| Compound | Space group | System | Functional | Result |
|---|---|---|---|---|
| Pd5Te2 | C2/m, #12 | (31-1) facet | r2SCAN+rVV10 | specific surface energy 0.96 J m⁻² |
| Mg3Bi2O | Cmcm, #63 | - | r2SCAN+rVV10, from the optical spectrum | free-carrier plasma energy 5.62 eV |